In$_3$GaAs$_4$ in P$\bar{4}$3m, gallium-site lead, sublattice concentration 1/4 / MACE-MPA-0 (machine-learned potential) / ΔE$_{sub}$: 1.1 eV
ZrO$_2$ (1 0 0) surface in P4$_2$/nmc, 3.6 Å thick film / DFT-PBE / ionization energy: 6.3 eV